formula & symmetry & case & functional & remark & result \\
\hline
Ruddlesden-Popper Ba₂ZrO₄ & - & - & EV93 & - & calculated band gap 3.33 eV \\
Ag4S5O & C2 & - & vdW-DF2 & doubtful: it relaxed to a cell whose proportions differ from the given one's by over 8% & ΔE_f -0.02 eV per atom \\
Si₃GeSn₂ & P3m1 & -2.25% isotropic strain within the (0001) plane & PBEsol+SOC & - & electronic density of states near the Fermi level (within about 0.2 eV) 0.059 states/eV per atom \\
SrBi₂O₄ & R3̄m & - & r2SCAN+D3(BJ) & without LO-TO splitting & ω_max(Γ) 697 cm^-1 \\